Simulation summary

formula; space group; case; theory; remark; result
CoFeNi; Pnma; (001) surface, 3.7 Å slab; HSE06 hybrid DFT; doubtful: it includes the strain energy of another functional's geometry; specific surface energy 1.70 J m-2
BGa₂InNP₃; P1; -; r2SCAN meta-GGA; -; average In nearest-neighbor distance 2.204 Å
IrLa₂; -; (101̄0)-oriented slab, approximately 11 Å thick; DFT-LDA; -; DOS within ~0.2 eV of EF 0.982 states/eV per atom
A15 GeMo₃; -; Nb_{Ge} defect, substituted fraction x = 1/8; r2SCAN meta-GGA; -; ΔE_sub 1.25 eV